the gas-phase reaction Si(CH3)3(OCH3) + SiCl(OSiH3)3 → SiCl(CH3)3 + Si(OCH3)(OSiH3)3 (second reactant: a molecular model of a chloride; surface modeled: silica) was studied in transition-state theory with Eckart tunneling on ωB97M-V//ωB97X-D3(BJ) (remark: not checked against measurements; part of the path wasn't followed, so the barrier may be higher; a lower saddle may exist), where its base-10 logarithm of the high-pressure-limit probability of reaction per collision at 100 °C equals -21.2, its base-10 logarithm of the high-pressure-limit probability of reaction per collision at 200 °C equals -18.3, its base-10 logarithm of the high-pressure-limit probability of reaction per collision at 300 °C equals -16.4 and its base-10 logarithm of the high-pressure-limit probability of reaction per collision at 400 °C equals -15.0.